DFT results

formula & space group & system & method & remark & result \\
\hline
tetragonal Ni4 P2 Zr1 & P4$_{2}$/mnm & - & DFT-PBE & - & density 7.46 g/cm³; decomposition energy (negative if stable) -31 meV/atom; E$_{coh}$ 5.42 eV/atom; density of states at the Fermi energy 0.90 per eV per atom \\
cubic Cu1 Fe5 O8 & F-43m & - & DFT (r2SCAN) & - & formation energy from the elements -1.50 eV/atom \\
monoclinic Mn1 O5 Se1 & C2/c & - & r2SCAN+U, from the elastic constants & - & longitudinal elastic wave velocity of the polycrystalline aggregate 5.94 km s⁻¹; polycrystalline transverse sound velocity 3.42 km s⁻¹; Debye temperature θ$_{D}$ calculated from elastic constants 476 K \\
orthorhombic Al1 Ir2 Mn1 & Cmcm & - & DFT (r2SCAN) & - & net magnetic moment μ 0.00 Bohr magnetons per atom \\
tetragonal Al2 F7 Na1 & I4/mmm & - & DFT (r2SCAN) & - & formation energy from the elements -3.54 eV/atom \\
orthorhombic F15 Sc2 V3 & Pmm2 & - & r2SCAN+U & - & density 2.78 g/cm³ \\
trigonal La1 Li3 Sb2 & P-3m1 & NSP calculation & r2SCAN+rVV10 & - & modulus of rigidity (G) 33.4 GPa; modulus of elasticity 80.1 GPa \\
monoclinic Fe1 Na1 O8 Se2 & C2/m & - & DFT (r2SCAN) & - & net magnetic moment μ 0.00 Bohr magnetons per atom \\
rhombohedral B1 Sn1 Ti2 & R-3m & - & DFT (r2SCAN) & - & formation energy from the elements -0.51 eV/atom \\
KCuNiF6 & P42/mmc & element: Cu & r2SCAN+U+V (U and V by linear response) & - & DFT+U+V bandgap E$_{g}$ (r2SCAN functional) 2.15 eV \\
tetragonal Br1 F2 K1 Na2 & P4/mmm & - & hybrid DFT (HSE06) & - & calculated band gap 5.78 eV \\
orthorhombic Cd1 Cl4 Na2 & Pbam & - & TASK & - & calculated band gap 5.90 eV \\
tetragonal Ba2 F1 Lu1 O3 & P4/nmm & - & HSEsol & - & calculated band gap 4.74 eV \\
monoclinic As2 Fe1 Li1 O7 & C2 & - & r2SCAN+U & - & net magnetic moment μ 0.00 Bohr magnetons per atom \\
tetragonal Ga3 Ni12 Sn1 & P4/mmm & - & DFT (r2SCAN) & the magnetic order is undecided & net magnetic moment μ 0.20 Bohr magnetons per atom \\
cubic Mn1 Ru1 & Pm-3m & - & DFT (r2SCAN) & - & formation energy from the elements -0.12 eV/atom \\
trirutile LiCoFeF$_{6}$ & - & - & r2SCAN+U & - & mean atomic volume 11.1 Å3/atom \\
triclinic Mn5 O12 Zn3 & P1 & - & DFT-PBE & - & mean atomic volume 10.0 Å3/atom \\
KMn(SeO3)2 & P-1 & - & r2SCAN+U & - & mean atomic volume 15.7 Å3/atom \\
triclinic C1 N2 O1 S2 & P-1 & - & r2SCAN+D4 & - & mean atomic volume 16.7 Å3/atom \\
orthorhombic Ir2 Sn1 Zr2 & Immm & - & DFT (r2SCAN) & - & bulk modulus B 177 GPa \\
tetragonal Cu1 Hf1 & P4/nmm & NSP calculation & DFT-PBE & - & formation energy from the elements -0.16 eV/atom \\
hexagonal Au1 Eu1 Si1 & P-6m2 & - & DFT (r2SCAN) & - & bulk modulus B 71 GPa \\
orthorhombic As2 Co1 K2 & Cmcm & - & r2SCAN+rVV10 & - & max. atomic moment 1.62 μ_B; saturation magnetization 0.00 T; Fermi-level spin polarization magnitude 0.0 %; energy by which FM order is favored over the best competing order -5.4 meV per magnetic atom \\
orthorhombic Bi1 H1 O6 Se2 & Cmc2$_{1}$ & - & r2SCAN+D4 & - & density 4.61 g/cm³; decomposition energy (negative if stable) 46 meV/atom \\
Fe3RuRh2 & P-3m1 & - & DFT (r2SCAN) & - & formation energy from the elements -0.16 eV/atom \\
cubic Cu1 F6 Fe1 & Pn-3 & - & r2SCAN+U & - & max. atomic moment 3.99 μ_B; saturation magnetization 0.35 T; energy by which FM order is favored over the best competing order 77 meV per magnetic atom \\
Mn2MoCl6 & Pnnm & - & r2SCAN+U & - & density 3.21 g/cm³; decomposition energy (negative if stable) 89 meV/atom \\
rhombohedral Ag4 As2 Sr1 & R-3m & - & hybrid DFT (HSE06) & - & calculated band gap 0.00 eV \\
tetragonal N2 Na1 V1 & I-42d & - & DFT (r2SCAN) & - & mean atomic volume 13.4 Å3/atom \\
cubic Ge4 Mg1 Rb2 & F-43m & - & DFT (r2SCAN) & - & formation energy from the elements -0.19 eV/atom \\
monoclinic manganous acid & Cm & - & r2SCAN+rVV10 & - & net magnetic moment μ 0.00 Bohr magnetons per atom \\